Simulation summary

According to rev-vdW-DF2//r2SCAN+rVV10, hydroxylated wurtzite ZnO(0001) (5.6 bridging OH per nm²) with adsorbed MoCl₅ (coverage 0.92 per nm², reacted: split into MoCl4 (on O and Zn) and Cl (on Zn), 1 Mo-Cl bond opened) (remark: not checked against measurements; the slab has an unscreened polarization field; other products may be lower) has a reactive adsorption energy from the gas (negative if exothermic) of -4.77 eV.